First-principles data

Compound & Space group & Case & Method & Remark & Result \\
\hline
LiSrRhF₆ & #149 & - & r2SCAN & - & lowest zone-center optical phonon frequency (negative if imaginary) 93.98 1/cm; average high-frequency dielectric constant 2.363; orientationally averaged refractive index in the long-wavelength limit 1.537; signed birefringence (n_ε − n_ω) -0.011 \\
HfAu₄Zn & #65 & - & HSE03 & - & D(E) averaged from about 0.2 eV below to about 0.2 eV above E_F 0.294 states/eV per atom \\
InGaSeS & #6 & - & r2SCAN & - & mean atomic volume 30.0 A^3/atom \\
Nb₃P₂ & #127 & - & SOGGA & - & mean atomic volume 14.9 A^3/atom \\
La₂CdSi & #225 & - & r2SCAN & - & electrical resistivity at 300 K 57.3 μΩ-cm \\
BeZnTeS & #6 & - & SG4 & - & enthalpy of formation -0.51 eV atom⁻¹ \\
CaPbCdO₂I₂ & #8 & - & MACE-MPA-0+D3(BJ) (machine-learned potential) & - & enthalpy of formation -1.67 eV atom⁻¹ \\
Sc2InAlN4 & P3m1 & - & LDA+SOC & - & mean atomic volume 13.1 A^3/atom \\
RbKH₂ & #160 & - & WC & doubtful & directionally averaged hole effective mass (harmonic mean) 1.053 m0 \\
Sr₂PdCuAs₂ & #187 & - & BLYP & - & enthalpy of formation -0.97 eV atom⁻¹ \\
Li₆YLuAs₄ & #12 & - & PBEsol & - & mean atomic volume 16.7 A^3/atom \\
Ge3C & R-3m & +2.4% biaxial strain in the (0001) plane, other dimensions held & HISS & - & D(E) averaged from about 0.2 eV below to about 0.2 eV above E_F 0.050 states/eV per atom; ΔE vs. the undeformed cell 15.44 meV/atom; average of the two in-plane principal stresses (tension taken as positive) 5.794 GPa \\
GdOBr & #129 & - & PBEsol+SOC & - & magnetic moment 2.32 Bohr magnetons per atom \\
AlB3N4 & P-43m & +3% uniaxial strain along [111] & GFN1-xTB (tight binding) & - & mean atomic volume 7.4 A^3/atom \\
LaRh₂B₂O & #139 & +4.5% shear strain between [110] and [001] & PBEsol & - & D(E) averaged from about 0.2 eV below to about 0.2 eV above E_F 0.355 states/eV per atom; ΔE vs. the undeformed cell 7.336 meV/atom; shear stress component 4.182 GPa \\
In6GaAlSb8 & R3m & - & PET-OMAD-S (machine-learned potential) & - & lowest zone-center optical phonon frequency (negative if imaginary) 19.02 1/cm; average lattice thermal conductivity at 300 K 7.744 W m-1 K-1; phonon thermal conductivity perpendicular to the c-axis at 300 K 8.406 W m-1 K-1; κ_ph ∥ c at 300 K 6.419 W m-1 K-1; lattice thermal conductivity (κ_xx + κ_yy + κ_zz)/3 at 300 K with one isotope per element 7.786 W m-1 K-1 \\
ScSbO4 & C2/m & - & r2SCAN & without LO-TO splitting & highest Γ-point phonon frequency 863 1/cm \\
Cu₂In₄BiSbTe₄ & #21 & - & PBEsol & without LO-TO splitting & highest Γ-point phonon frequency 176 1/cm \\
In₇N₃As₃Sb & #44 & -1.6% uniaxial strain along [001] & r2SCAN & without LO-TO splitting & highest Γ-point phonon frequency 486 1/cm \\
Tb₂O₂S & #164 & - & PBEsol & without LO-TO splitting & highest Γ-point phonon frequency 437 1/cm \\
AlSeH & #1 & - & evGW0@r2SCAN & - & computed minimum direct band gap 4.377 eV \\
chalcopyrite ZnSnN₂ & #122 & -0.5% biaxial strain in the (001) plane & M06-SX & - & mean atomic volume 13.3 A^3/atom \\
TiSi4C5 & I-4m2 & - & PBEsol & - & computed minimum direct band gap 0.943 eV \\
K₂La₂SSe₃ & #156 & - & r2SCAN & - & enthalpy of formation -2.12 eV atom⁻¹ \\